{"formula": "O interstitial near the interface of SiO2 on both c-plane faces of 4H-SiC (model no. 3)", "case": "d = 1.0 Å into a-SiO2, interface 1 (4H-SiC Si face, (0001)), 2Si bonded at charge 0, 2Si bonded at charge -2", "xc": "TASK", "remark": "one site in one model; one charge is only metastable; its rebonding leaves an atom further out short of a bond; the defect moves or rebonds away from this site; the same calculation in HSE06 missed its lab check", "thermodynamic transition level ε(0/-1) relative to the 4H-SiC valence band maximum [eV]": 3.83}
{"formula": "the gas-phase dissociation V(tBu)Cl3 → VCl3 + tBu", "xc": "PBE0-D3(BJ)//ωB97X-D3(BJ)", "remark": "not checked against measurements", "bond strength (BDE, 0 K) [eV]": 1.55}